DFT results

| formula | system | method | closest bonding distance of adsorbate F to surface Cu [Å] |
|---|---|---|---|
| XeF₂ adsorbate on the clean (111) surface of copper | coverage 1.14 per nm², reacted: split into Xe (unbound) and 2 × F (on Cu), 2 Xe-F bonds opened | rev-vdW-DF2 | 2.08 |